Simulation summary

ordered CdSiAs0.5P1.5 in C2
functional: HSE06 hybrid DFT
complexity factor of the holes in HSE06: 1.1
hole mass in HSE06, in the lightest direction: 0.22 mₑ
hole mass in HSE06, in the heaviest direction: 0.77 mₑ
least vertical distance from the holes' band to the next, near its edge, in HSE06: 0.21 eV
assured complexity factor of the holes in HSE06: 1.0
assured density-of-states mass of the holes in HSE06: 0.40 mₑ